Simulation summary

According to harmonic transition-state theory on optB88-vdW//rev-vdW-DF2, the reaction SiH2I* → SiHI* + H* on Sc/Si-terminated ScSi(010) (axes c < a < b) (remark: the same calculation in rev-vdW-DF2 missed its lab check on barriers; a bond is so stretched that an adsorbate may be little more than its pieces; the barrier may be far too high, as the path may not begin at the reactant's lowest pose; only an estimate, as no saddle converged; a reactant or product has no intact minimum) has a log10 of the forward rate coefficient in s⁻¹ at 200 °C of 10.2, a log10 of the forward rate coefficient in s⁻¹ at 300 °C of 10.7 and a log10 of the forward rate coefficient in s⁻¹ at 400 °C of 11.1.
According to harmonic transition-state theory on r2SCAN+rVV10//rev-vdW-DF2, the reaction Ru(hfac)2(CO)2* + H* → Ru(hfac)(CO)2* + Hhfac* on Ru(0001) precovered with 5.0 H per nm² (1.59 nm² cell, Hhfac: hexafluoroacetylacetone (enol), hfac: hexafluoroacetylacetonate) (remark: the same calculation in rev-vdW-DF2 missed its lab check on clean surfaces' barriers; the layer rearranges into a higher form than its reference, and a lower one may exist; the search may have missed a lower arrangement of the layer; DFT didn't follow the whole path; may be too fast, as any rise to the separated fragments isn't counted) has a lg(kf/s⁻¹) at 200 °C, site-normalised, unit coverages of -0.2, a lg(kf/s⁻¹) at 300 °C, site-normalised, unit coverages of 2.3 and a lg(kf/s⁻¹) at 400 °C, site-normalised, unit coverages of 4.1.